Simulation summary

With r²SCAN, we obtain for IrPd2Bi4 in C2/m a states at the Fermi level of 0.42 per eV per atom. Calculations on OsSi₂ in C2/m, no. 12 with r²SCAN yield a states at the Fermi level of 0.091 per eV per atom. With r²SCAN, we obtain for CaPd₂Al₂ in I4/mmm, no. 139 a states at the Fermi level of 0.42 per eV per atom. With r²SCAN, we obtain for Pt₃Ga₄ in C2/m, no. 12 a states at the Fermi level of 0.35 per eV per atom. Calculations on BaSnGe in P6₃/mmc, no. 194 with r²SCAN yield a states at the Fermi level of 0.098 per eV per atom. Calculations on Mg2Cu6Ga5 in Pm-3 with r²SCAN yield a states at the Fermi level of 0.24 per eV per atom. With r²SCAN, we obtain for Ba8Sr2In in P-1 a states at the Fermi level of 0.71 per eV per atom. Calculations on La₃Pd₆Ag₂ in Im3̄m, no. 229 with r²SCAN yield a states at the Fermi level of 0.20 per eV per atom. With r²SCAN, we obtain for AgIn₂Ga₅ in P2₁/m, no. 11 a states at the Fermi level of 0.40 per eV per atom. With r²SCAN, we obtain for W3NiP4 in Pm a states at the Fermi level of 0.59 per eV per atom. With r²SCAN, we obtain for Sc₃IrPd₂ in P4/mmm, no. 123 a states at the Fermi level of 0.52 per eV per atom. With r²SCAN, we obtain for Y₃Pd₂ in R3̄, no. 148 a states at the Fermi level of 1.03 per eV per atom.